tetragonal MnCoPt₃Ni₃ (space group P-4m2)
functional: r2SCAN
electronic density of states near the Fermi level (within about 0.2 eV): 0.610 states/eV per atom
spin polarization near EF: -53.53 %
highest spin moment of any atom: 3.960 Bohr magnetons

triclinic Li₃Mn₄FeO₈ (space group P-1)
functional: PBE+U
unit-cell parameter a: 5.984 Å
length of lattice vector b: 5.987 Å
cell length c: 6.123 Å

monoclinic SnSiO₄ (space group P2), +2% uniaxial strain along [010]
functional: HSE06@PBE
calculated direct gap Eg,dir: 4.076 eV

rhombohedral LaYGa₂O₆ (space group R32)
functional: SCAN
remark: doubtful
hole effective mass (harmonic mean over directions): 1.691 m0

rhombohedral SnSi₆C₇ (space group R3m)
functional: PET-OMAD-S (machine-learned potential)
formation energy: -0.04 eV per atom

orthorhombic CuInSSe (space group I2₁2₁2₁)
functional: PBE
unit-cell parameter a: 5.717 Å
length of lattice vector b: 5.720 Å
cell length c: 11.54 Å
mass per unit volume: 5.091 g/cm³
mean nearest-neighbour distance: 2.411 Å

Ga4NAs2Sb (space group Pmm2)
functional: PBEsol
lowest zone-center optical phonon frequency (negative if imaginary): 53.24 cm-1

cubic potassium hexafluorocobaltate(III) (space group Fm-3m), +3% biaxial strain in the (001) plane
functional: PBEsol
volume per atom: 17.4 A^3/atom